{"compound": "Si(CH3)3(N(C(CH3)(NCH3))(CH3)) in the adsorbed state on the (0001) face of Ru", "method": "detailed balance with unit sticking on r2SCAN+rVV10//rev-vdW-DF2", "remark": "the same calculation in rev-vdW-DF2 missed its lab check on binding energies", "log10 of the desorption rate constant in s⁻¹ at 200 °C": -4.4, "log10 of the desorption rate constant in s⁻¹ at 300 °C": 0.2, "log10 of the desorption rate constant in s⁻¹ at 400 °C": 3.4}
{"compound": "MoI3 adsorbed on Mo(110)", "method": "detailed balance with unit sticking on r2SCAN+rVV10//rev-vdW-DF2", "remark": "the same calculation in rev-vdW-DF2 missed its lab check on binding energies; a bond is so stretched that an adsorbate may be little more than its pieces; some starts fell apart, so it may be short-lived", "log10 of the desorption rate constant in s⁻¹ at 200 °C": -58.1, "log10 of the desorption rate constant in s⁻¹ at 300 °C": -44.8, "log10 of the desorption rate constant in s⁻¹ at 400 °C": -35.4}
{"compound": "SiI3CH3 on the Mo/Si-terminated (110) surface of tetragonal MoSi2", "method": "detailed balance with unit sticking on rev-vdW-DF2", "remark": "this method missed its lab check on binding energies", "log10 of the desorption rate constant in s⁻¹ at 200 °C": -12.6, "log10 of the desorption rate constant in s⁻¹ at 300 °C": -7.4, "log10 of the desorption rate constant in s⁻¹ at 400 °C": -3.7}
{"compound": "PH3 adsorbed on δ-Ni2Si(100) (b < a < c setting) with Ni termination", "method": "detailed balance with unit sticking on RPBE//rev-vdW-DF2", "remark": "the same calculation in rev-vdW-DF2 missed its lab check on binding energies", "log10 of the desorption rate constant in s⁻¹ at 200 °C": 4.8, "log10 of the desorption rate constant in s⁻¹ at 300 °C": 6.6, "log10 of the desorption rate constant in s⁻¹ at 400 °C": 7.8}
{"compound": "Al(CH3CH(CH2)CH3)F2 adsorbed on Al/Ni-terminated NiAl(110)", "method": "detailed balance with unit sticking on optB88-vdW//rev-vdW-DF2", "remark": "the same calculation in rev-vdW-DF2 missed its lab check on binding energies", "log10 of the desorption rate constant in s⁻¹ at 200 °C": -2.6, "log10 of the desorption rate constant in s⁻¹ at 300 °C": 1.0, "log10 of the desorption rate constant in s⁻¹ at 400 °C": 3.5}
{"compound": "AlH2F adsorbed on the Rh (111) facet", "method": "detailed balance with unit sticking on r2SCAN+rVV10//rev-vdW-DF2", "remark": "the same calculation in rev-vdW-DF2 missed its lab check on binding energies; a bond is so stretched that an adsorbate may be little more than its pieces; the slab's lower magnetic state isn't used", "log10 of the desorption rate constant in s⁻¹ at 200 °C": -26.8, "log10 of the desorption rate constant in s⁻¹ at 300 °C": -19.3, "log10 of the desorption rate constant in s⁻¹ at 400 °C": -14.1}
{"compound": "Hacac adsorbed on Co/Si-terminated CoSi(100)", "system": "Hacac: acetylacetone (enol)", "method": "detailed balance with unit sticking on r2SCAN+rVV10//rev-vdW-DF2", "remark": "the same calculation in rev-vdW-DF2 missed its lab check on binding energies; the slab's lower magnetic state isn't used", "log10 of the desorption rate constant in s⁻¹ at 200 °C": -0.1, "log10 of the desorption rate constant in s⁻¹ at 300 °C": 3.3, "log10 of the desorption rate constant in s⁻¹ at 400 °C": 5.6}
{"compound": "(CH3)3CNH2 adsorbed on the N-terminated (10-11) surface of ε-TaN", "method": "detailed balance with unit sticking on RPBE//rev-vdW-DF2", "remark": "the same calculation in rev-vdW-DF2 missed its lab check on binding energies", "log10 of the desorption rate constant in s⁻¹ at 200 °C": 7.1, "log10 of the desorption rate constant in s⁻¹ at 300 °C": 8.8, "log10 of the desorption rate constant in s⁻¹ at 400 °C": 10.0}